Relaxed structures from a DFT study of a free-standing 0.77 nm diameter [110] nanowire of Ru2Al3 (I4/mmm); 15 atoms per repeat

They can include metastable forms, forms that only their symmetry keeps from distorting, and reference structures, such as a clean host or a free molecule. Many lattices were held, and may come from another functional.

A wire (9 Al and 6 Ru atoms), relaxed in PBEsol:
15
Lattice="4.3502 0 0 0 18 0 0 -9 15.5885" pbc="T F F"
Al 2.175 2.4 5.088
Al 0 4.5 5.073
Al 2.175 6.6 5.088
Ru 0 2.415 6.33
Ru 2.175 4.5 6.292
Ru 0 6.585 6.33
Al 2.175 2.388 7.794
Al 0 4.5 7.794
Al 2.175 6.612 7.794
Ru 0 2.415 9.259
Ru 2.175 4.5 9.297
Ru 0 6.585 9.259
Al 2.175 2.4 10.5
Al 0 4.5 10.516
Al 2.175 6.6 10.5

A wire (9 Al and 6 Ru atoms), relaxed in r2SCAN:
15
Lattice="4.3502 0 0 0 18 0 0 -9 15.5885" pbc="T F F"
Al 2.175 2.427 5.074
Al 0 4.5 5.08
Al 2.175 6.573 5.075
Ru 0 2.402 6.313
Ru 2.175 4.5 6.309
Ru 0 6.598 6.313
Al 2.175 2.382 7.794
Al 0 4.5 7.794
Al 2.175 6.618 7.794
Ru 0 2.402 9.276
Ru 2.175 4.5 9.279
Ru 0 6.598 9.276
Al 2.175 2.427 10.514
Al 0 4.5 10.508
Al 2.175 6.573 10.514
